Q: What does r²SCANh give for antifluorite K2Se?
A: The lattice parameter along the a axis is 7.679 Å.
Experimentally, K2Se (Fm-3m) has a = 7.692 Å (antifluorite).

Q: What does BEEF-vdW give for RbBiGeS4 (P21/c)?
A: The lattice parameter along the a axis is 6.795 Å, the b-axis lattice constant is 7.056 Å, the lattice parameter c is 18.374 Å and the unit-cell angle β is 108.20 °.

Q: What does r²SCAN0 give for zinc-blende HgTe?
A: The lattice parameter along the a axis is 6.519 Å.
Experiment gives it a = 6.43 Å (300 K).

Task: estimate the MS2 result for monoclinic K2SiO3 (No. 14).
Answer: lattice parameter along the a axis 6.263 Å, b-axis lattice constant 12.819 Å, lattice parameter c 15.724 Å and unit-cell angle β 107.30 °